DFT results

ordered Ge0.5SiSn0.5C in No. 156, neutral Si(Sn), periodic cell with 24 atoms by LDA => N(E) within ~0.4 eV of EF 0.125 states/eV per atom
RuIrO4 in No. 65, neutral Ru(Ir), 24-atom simulation cell, -1.5% equibiaxial strain parallel to (100), a {110} plane of the underlying tetragonal lattice by PBEsol => N(E) within ~0.4 eV of EF 0.517 states/eV per atom
Hf2TiC3 in No. 10, Sc(Hf) (site 2 of 3), x_Sc = 25% by LDA => N(E) within ~0.4 eV of EF 0.221 states/eV per atom
W2MoGe2Si4 in No. 42, neutral v(Si) (next to 2 Ge, 3 Mo, 3 Si and 2 W), periodic cell with 27 atoms by optB86b-vdW => N(E) within ~0.4 eV of EF 0.365 states/eV per atom
TaMoS3Se in No. 156 by LDA => N(E) within ~0.4 eV of EF 0.359 states/eV per atom
HfTa2Nb2C5 in No. 8, neutral v(C) (site 5 of 5), periodic cell with 30 atoms by revPBE => N(E) within ~0.4 eV of EF 0.338 states/eV per atom
CoNiAl2 in No. 123 by PW91 => N(E) within ~0.4 eV of EF 0.544 states/eV per atom
NiZnAl4 in No. 97, Ga(Zn), site fraction 1/4 by optB88-vdW => N(E) within ~0.4 eV of EF 0.356 states/eV per atom
InLiO in No. 65, neutral v(O), -0.8% biaxial strain in the (110) plane of the ordered structure, 24-atom supercell by WC => N(E) within ~0.4 eV of EF 0.167 states/eV per atom
ordered NbS1.25Se0.75 in No. 156, Cl(S) (site 4 of 5), x_Cl = 6.67% by r²SCAN+D3(BJ) (remark: doubtful: the average over energy may be far from the value at the Fermi level itself, and can even change the other way) => N(E) within ~0.4 eV of EF 0.648 states/eV per atom
C11b WSi2, neutral B(i), periodic cell with 27 atoms by PBEsol => N(E) within ~0.4 eV of EF 0.224 states/eV per atom
TiSnSe4 in No. 74 by r2SCAN => N(E) within ~0.4 eV of EF 0.259 states/eV per atom
NbZrTi2Si4 in No. 6, Ge(Si) (site 1 of 4), x_Ge = 25% by PBEsol => N(E) within ~0.4 eV of EF 0.440 states/eV per atom
Pd5InAs in No. 123, neutral As(i), periodic cell with 28 atoms by PBEsol => N(E) within ~0.4 eV of EF 0.361 states/eV per atom
TiN in No. 194, Cl(N), site fraction 1/18 by r2SCAN => N(E) within ~0.4 eV of EF 0.412 states/eV per atom
SiC in Pm by PW91 => N(E) within ~0.4 eV of EF 0.115 states/eV per atom
Nb2CN in No. 166, Ti(Nb), x_Ti = 25% by PBE => N(E) within ~0.4 eV of EF 0.357 states/eV per atom
HfPtSe2Te2 in No. 156, neutral v(Hf), periodic cell with 24 atoms by r²SCAN+D3(BJ) => N(E) within ~0.4 eV of EF 0.297 states/eV per atom
δ-MoN in No. 186, O(N) (site 2 of 2), x_O = 4.17% by r2SCAN (remark: doubtful: the cell isn't fully relaxed) => N(E) within ~0.4 eV of EF 0.347 states/eV per atom
Ti3NiSi4 in No. 26, Ta(Ti) (site 3 of 3), x_Ta = 16.7% by PBE => N(E) within ~0.4 eV of EF 0.547 states/eV per atom
Ti2InC MAX phase by PBE => N(E) within ~0.4 eV of EF 0.378 states/eV per atom
rock-salt SnAs in No. 225, Ge(As), site fraction 1/16 by WC => N(E) within ~0.4 eV of EF 0.396 states/eV per atom
TiNiSi in No. 189 by LDA => N(E) within ~0.4 eV of EF 0.625 states/eV per atom
NbO in No. 221, N(O), site fraction 1/12 by PBEsol => N(E) within ~0.4 eV of EF 0.353 states/eV per atom
Ag2Li4BiSb in P4/nmm, neutral Bi-on-Sb antisite, 32-atom cell by PBEsol => N(E) within ~0.4 eV of EF 0.174 states/eV per atom
LaIrSi3 in No. 107, Al(Si) (5-fold site), x_Al = 6.67% by r2SCAN => N(E) within ~0.4 eV of EF 0.288 states/eV per atom
γ''-FeN, Co(Fe), site fraction 1/16 by r²SCAN+rVV10 (remark: doubtful) => N(E) within ~0.4 eV of EF 0.524 states/eV per atom
ordered NbMoGe1.5Si2.5 in No. 38, neutral v(Si) (next to 1 Ge, 3 Mo, 2 Nb and 4 Si), periodic cell with 36 atoms by optB88-vdW => N(E) within ~0.4 eV of EF 0.414 states/eV per atom
Ti4Sb3 in No. 220, Ga(Sb), site fraction 1/12 by PBEsol => N(E) within ~0.4 eV of EF 0.872 states/eV per atom
C49 ZrSi2 by PBE => N(E) within ~0.4 eV of EF 0.254 states/eV per atom
Ti3VSi8 in No. 21, Ta(Ti) (site 2 of 2), site fraction 1/6 by PW91 => N(E) within ~0.4 eV of EF 0.313 states/eV per atom
NiIr3 in No. 221 by LDA => N(E) within ~0.4 eV of EF 1.436 states/eV per atom, spin polarization around the Fermi energy -1.69 %, highest spin moment of any atom 0.527 μ_B, mixing energy relative to Ir and Ni in the Fm-3m structure 111.9 meV/atom